Simulation summary

We ran RPBE-D3(0) on r2SCAN+rVV10 geometries on one CH4 molecule on suspended single-layer h-BN with a tetravacancy (one N plus its three neighbors) whose 6 edge atoms are substituted with O (remark: r2SCAN+rVV10 missed its lab check on the few such cases measured; partly strain, at r2SCAN+rVV10's lattice constant) and found that its energy at the translocation transition state relative to the isolated gas species and membrane is 1.97 eV and its E_a for membrane permeation (from the physisorbed state) is 2.11 eV.
When a single Ar atom on freestanding graphene with one C monovacancy is calculated with r2SCAN+rVV10 (remark: r2SCAN+rVV10 missed its lab check on the few such cases measured), the energy at the translocation transition state relative to the isolated gas species and membrane is 9.07 eV, the physisorption binding energy E_b (negative for a bound state) is -0.101 eV and the E_a for membrane permeation (from the physisorbed state) is 9.17 eV.
We ran HSE06-D3(BJ) on r2SCAN+rVV10 geometries on one Kr atom on free-standing monolayer h-BN with a four-atom hole (one N and its three neighbours) whose 6 rim atoms are replaced by O (remark: r2SCAN+rVV10 missed its lab check on the few such cases measured; partly strain, at r2SCAN+rVV10's lattice constant) and found that its energy at the translocation transition state relative to the isolated gas species and membrane is 2.09 eV and its E_a for membrane permeation (from the physisorbed state) is 2.24 eV.
We ran r2SCAN+rVV10 on one He atom on free-standing pristine monolayer InSe (remark: r2SCAN+rVV10 missed its lab check on the few such cases measured) and found that its energy at the translocation transition state relative to the isolated gas species and membrane is 1.33 eV, its physisorption binding energy E_b (negative for a bound state) is -0.010 eV, its intrapore well energy relative to the isolated guest is 0.55 eV, its E_a for membrane permeation (from the physisorbed state) is 1.34 eV and its ΔE‡ (in-pore well → highest point of the path through) is 0.78 eV.
When one CH4 molecule on free-standing graphene with a six-atom hole (one ring) whose 6 rim atoms are replaced by N is calculated with HSE06-D3(BJ) on r2SCAN+rVV10 geometries (remark: r2SCAN+rVV10 missed its lab check on the few such cases measured; one such state, which may not be the lowest), the energy relative to the free gas (dissociated and chemisorbed) is -0.60 eV.
We ran RPBE-D3(0) on r2SCAN+rVV10 geometries on one Ar atom on free-standing monolayer h-BN with a six-atom hole (one ring) whose 6 rim atoms each carry one H (remark: r2SCAN+rVV10 missed its lab check on the few such cases measured; partly strain, at r2SCAN+rVV10's lattice constant) and found that its energy at the translocation transition state relative to the isolated gas species and membrane is 1.45 eV and its E_a for membrane permeation (from the physisorbed state) is 1.55 eV.
We ran rev-vdW-DF2 on r2SCAN+rVV10 geometries on an isolated neon atom on freestanding graphene with a one-ring, six-atom nanopore whose 6 rim carbons are replaced by nitrogen (remark: r2SCAN+rVV10 missed its lab check on the few such cases measured; partly strain, at r2SCAN+rVV10's lattice constant) and found that its energy at the translocation transition state relative to the isolated gas species and membrane is 0.135 eV and its E_a for membrane permeation (from the physisorbed state) is 0.184 eV.
We ran HSE06-D3(BJ) on r2SCAN+rVV10 geometries on one He atom on free-standing monolayer 1H-WS2 with two S vacancies, one in each face and as close as they can be (remark: r2SCAN+rVV10 missed its lab check on the few such cases measured; bonds of the sheet break open; partly strain, at r2SCAN+rVV10's lattice constant) and found that its energy at the translocation transition state relative to the isolated gas species and membrane is 4.74 eV and its E_a for membrane permeation (from the physisorbed state) is 4.77 eV.
When one H2 molecule on free-standing monolayer 1H-MoS2 with one S vacancy in the upper face is calculated with RPBE-D3(0) on r2SCAN+rVV10 geometries (remark: r2SCAN+rVV10 missed its lab check on the few such cases measured; one such state, which may not be the lowest), the energy relative to the free gas (dissociated and chemisorbed) is -0.165 eV.
When an isolated Cl2 molecule on defect-free, free-standing hexagonal bilayer SiO2 is calculated with HSE06-D3(BJ) on r2SCAN+rVV10 geometries (remark: r2SCAN+rVV10 missed its lab check on the few such cases measured; partly strain, at r2SCAN+rVV10's lattice constant), the energy at the translocation transition state relative to the isolated gas species and membrane is 1.65 eV, the E_a for membrane permeation (from the physisorbed state) is 1.88 eV and the ΔE‡ (in-pore well → highest point of the path through) is 0.62 eV.
When one H2 molecule on free-standing monolayer 1H-WS2 with two S vacancies, one in each face and as close as they can be is calculated with r2SCAN+rVV10 (remark: r2SCAN+rVV10 missed its lab check on the few such cases measured; one such state, which may not be the lowest), the energy relative to the free gas (dissociated and chemisorbed) is -0.39 eV.
When one Ar atom on free-standing monolayer 1H-MoS2 with one Mo vacancy is calculated with rev-vdW-DF2 on r2SCAN+rVV10 geometries (remark: r2SCAN+rVV10 missed its lab check on the few such cases measured; partly strain, at r2SCAN+rVV10's lattice constant), the energy at the translocation transition state relative to the isolated gas species and membrane is 4.10 eV.
We ran HSE06-D3(BJ) on r2SCAN+rVV10 geometries on one He atom on free-standing graphene with a six-atom hole (one ring) whose 6 rim atoms are replaced by O (remark: r2SCAN+rVV10 missed its lab check on the few such cases measured; partly strain, at r2SCAN+rVV10's lattice constant) and found that its energy at the translocation transition state relative to the isolated gas species and membrane is 0.001 eV and its E_a for membrane permeation (from the physisorbed state) is 0.026 eV.
When one Ne atom on free-standing pristine monolayer 1T-HfS2 is calculated with r2SCAN+rVV10 (remark: r2SCAN+rVV10 missed its lab check on the few such cases measured; bonds of the sheet break open; may not be converged), the energy at the translocation transition state relative to the isolated gas species and membrane is 4.22 eV and the E_a for membrane permeation (from the physisorbed state) is 4.27 eV.
When one Ne atom on free-standing monolayer h-BN with a divacancy is calculated with rev-vdW-DF2 on r2SCAN+rVV10 geometries (remark: r2SCAN+rVV10 missed its lab check on the few such cases measured; bonds of the sheet break open; partly strain, at r2SCAN+rVV10's lattice constant), the energy at the translocation transition state relative to the isolated gas species and membrane is 3.27 eV, the E_a for membrane permeation (from the physisorbed state) is 3.31 eV and the ΔE‡ (in-pore well → highest point of the path through) is 3.31 eV.
When a single He atom interacting with a perfect free-standing monolayer of 1H-MoS2 is calculated with r2SCAN+rVV10 (remark: r2SCAN+rVV10 missed its lab check on the few such cases measured), the energy at the translocation transition state relative to the isolated gas species and membrane is 5.33 eV, the physisorption binding energy E_b (negative for a bound state) is -0.010 eV and the E_a for membrane permeation (from the physisorbed state) is 5.35 eV.
When one Ne atom on free-standing pristine hexagonal bilayer SiO2 is calculated with r2SCAN+rVV10 (remark: r2SCAN+rVV10 missed its lab check on the few such cases measured), the energy at the translocation transition state relative to the isolated gas species and membrane is 0.107 eV, the physisorption binding energy E_b (negative for a bound state) is -0.086 eV, the intrapore well energy relative to the isolated guest is -0.178 eV, the E_a for membrane permeation (from the physisorbed state) is 0.194 eV and the ΔE‡ (in-pore well → highest point of the path through) is 0.285 eV.
When one Kr atom on free-standing graphene with a six-atom hole (one ring) is calculated with RPBE-D3(0) on r2SCAN+rVV10 geometries (remark: r2SCAN+rVV10 missed its lab check on the few such cases measured; partly strain, at r2SCAN+rVV10's lattice constant), the energy at the translocation transition state relative to the isolated gas species and membrane is 0.68 eV and the E_a for membrane permeation (from the physisorbed state) is 0.79 eV.
We ran rev-vdW-DF2 on r2SCAN+rVV10 geometries on one H2 molecule on free-standing monolayer 1H-WSe2 with two Se vacancies, one in each face and as close as they can be (remark: r2SCAN+rVV10 missed its lab check on the few such cases measured; the gas bonds to the opening on its way, and may stay there; the molecule splits and forms again on the way; the molecule can also react with the sheet; partly strain, at r2SCAN+rVV10's lattice constant) and found that its energy at the translocation transition state relative to the isolated gas species and membrane is 1.06 eV and its E_a for membrane permeation (from the physisorbed state) is 1.15 eV.